Computed values

A Bi atom occupying an As lattice site (site 1 of 3) in Ca2MnNi3As4 (calcium manganese nickel arsenide) in C222 (1 in 12) was studied in PBEsol+DMFT, where its maximum long-time d-shell magnetic moment in the paramagnetic phase equals 3.228 μB and its maximum short-time (τ = 0) d-shell moment equals 3.441 μB. V6GeAs in Pm-3 was studied in PBEsol+DMFT, where its maximum long-time d-shell magnetic moment in the paramagnetic phase equals 0.220 μB, its maximum short-time (τ = 0) d-shell moment equals 1.872 μB and its ratio of the quasiparticle effective mass to the band mass equals 1.290. A neutral C vacancy in RuCo2AlC in P4/mmm (30-atom cell) was studied in PBEsol+DMFT, where its maximum long-time d-shell magnetic moment in the paramagnetic phase equals 0.419 μB and its maximum short-time (τ = 0) d-shell moment equals 1.506 μB. A Zn atom occupying a Ni lattice site (next to 2 Si and 6 V) in V2CoNi2Si4 (vanadium cobalt nickel silicide) in P3m1 (1 in 8) was studied in PBEsol+DMFT, where its maximum long-time d-shell magnetic moment in the paramagnetic phase equals 0.681 μB and its maximum short-time (τ = 0) d-shell moment equals 2.079 μB. Within PBEsol+DMFT, a (110) surface slab of MnPtCuAl intermetallic (about 11 Å thick) is found to have a maximum long-time d-shell magnetic moment in the paramagnetic phase of 3.873 μB and a maximum short-time (τ = 0) d-shell moment of 3.961 μB. Rh4CoGa5 in P4/mmm was studied in PBEsol+DMFT, where its maximum long-time d-shell magnetic moment in the paramagnetic phase equals 0.324 μB, its maximum short-time (τ = 0) d-shell moment equals 1.408 μB and its ratio of the quasiparticle effective mass to the band mass equals 1.353. Within PBEsol+DMFT, a neutral Nb vacancy in ZrNbAl4 in F-43m (24-atom cell) is found to have a maximum long-time d-shell magnetic moment in the paramagnetic phase of 0.128 μB and a maximum short-time (τ = 0) d-shell moment of 1.745 μB. A 2D sheet of Mg2VBr6 (magnesium vanadium bromide) in C2/m (1 layer) was studied in PBEsol+DMFT, where its maximum long-time d-shell magnetic moment in the paramagnetic phase equals 2.990 μB and its maximum short-time (τ = 0) d-shell moment equals 3.072 μB. Heusler TaCo2Ga was studied in PBEsol+DMFT, where its maximum long-time d-shell magnetic moment in the paramagnetic phase equals 0.477 μB, its maximum short-time (τ = 0) d-shell moment equals 1.452 μB and its ratio of the quasiparticle effective mass to the band mass equals 1.848. Within PBEsol+DMFT, YCo2Ge2 (yttrium cobalt germanide) in I4/mmm is found to have a maximum long-time d-shell magnetic moment in the paramagnetic phase of 0.202 μB, a maximum short-time (τ = 0) d-shell moment of 1.412 μB and a ratio of the quasiparticle effective mass to the band mass of 1.333. Within PBEsol+DMFT, HfMoPt4Si6 (hafnium molybdenum platinum silicide) in Pm is found to have a maximum long-time d-shell magnetic moment in the paramagnetic phase of 0.046 μB and a maximum short-time (τ = 0) d-shell moment of 1.688 μB. The (110) face of NbRuCu intermetallic in I4mm (6.8 Å film) was studied in PBEsol+DMFT, where its maximum long-time d-shell magnetic moment in the paramagnetic phase equals 0.192 μB, its maximum short-time (τ = 0) d-shell moment equals 1.769 μB and its ratio of the quasiparticle effective mass to the band mass equals 1.145. Within PBEsol+DMFT, Fe4ZnGa intermetallic in C2/m is found to have a maximum long-time d-shell magnetic moment in the paramagnetic phase of 1.889 μB and a maximum short-time (τ = 0) d-shell moment of 2.368 μB. Within PBEsol+DMFT, the (110) surface of TaNbW2 in P4/mmm (4.5 Å film) is found to have a maximum long-time d-shell magnetic moment in the paramagnetic phase of 0.119 μB, a maximum short-time (τ = 0) d-shell moment of 1.718 μB and a ratio of the quasiparticle effective mass to the band mass of 1.025. Within PBEsol+DMFT, a neutral Sb vacancy in Mn2CoSb in F-43m (32-atom cell) is found to have a maximum long-time d-shell magnetic moment in the paramagnetic phase of 3.496 μB and a maximum short-time (τ = 0) d-shell moment of 3.639 μB. Within PBEsol+DMFT, TiHf2NbO8 (titanium hafnium niobium oxide) in Cmmm is found to have a maximum long-time d-shell magnetic moment in the paramagnetic phase of 0.947 μB and a maximum short-time (τ = 0) d-shell moment of 1.352 μB. Within PBEsol+DMFT, MnFeAs in F-43m is found to have a maximum long-time d-shell magnetic moment in the paramagnetic phase of 2.432 μB and a maximum short-time (τ = 0) d-shell moment of 2.929 μB. TaNbFe2B2 in Amm2 was studied in PBEsol+DMFT, where its maximum long-time d-shell magnetic moment in the paramagnetic phase equals 1.788 μB and its maximum short-time (τ = 0) d-shell moment equals 2.325 μB. A vanadium atom occupying a Mo lattice site in IrMoO5 (iridium molybdenum oxide) in Amm2 (1 in 4) was studied in PBEsol+DMFT, where its maximum long-time d-shell magnetic moment in the paramagnetic phase equals 0.104 μB and its maximum short-time (τ = 0) d-shell moment equals 1.571 μB. Within PBEsol+DMFT, the (10-10) face of Y3RhGa3Sn2 intermetallic in P-62m (6.2 Å film) is found to have a maximum long-time d-shell magnetic moment in the paramagnetic phase of 0.000 μB, a maximum short-time (τ = 0) d-shell moment of 1.207 μB and a ratio of the quasiparticle effective mass to the band mass of 1.008. A neutral C vacancy (site 1 of 2) in Ti5C4O in R-3m (40-atom cell) was studied in PBEsol+DMFT, where its maximum long-time d-shell magnetic moment in the paramagnetic phase equals 0.145 μB and its maximum short-time (τ = 0) d-shell moment equals 1.539 μB. A Br atom occupying a S lattice site in Ni5GeS2 in I4/mmm (1 in 8) was studied in PBEsol+DMFT, where its maximum long-time d-shell magnetic moment in the paramagnetic phase equals 0.127 μB and its maximum short-time (τ = 0) d-shell moment equals 1.037 μB. A neutral Ga vacancy in Fe7Ga intermetallic in I4/mmm (32-atom cell) was studied in PBEsol+DMFT, where its maximum long-time d-shell magnetic moment in the paramagnetic phase equals 2.302 μB and its maximum short-time (τ = 0) d-shell moment equals 2.599 μB. The (100) surface of FePdP in P4/nmm (7.2 Å film) was studied in PBEsol+DMFT, where its maximum long-time d-shell magnetic moment in the paramagnetic phase equals 1.709 μB, its maximum short-time (τ = 0) d-shell moment equals 2.273 μB and its ratio of the quasiparticle effective mass to the band mass equals 2.870.